DFT results

NbFe6Ir (P4/mmm) by DFT (PBEsol) => average volume per atom 12.2 Å³ per atom
Co3Cu3Sn2 (Pmmm, No. 47) by TM (remark: doubtful: it includes the strain energy of another functional's geometry) => E_form 0.01 eV/atom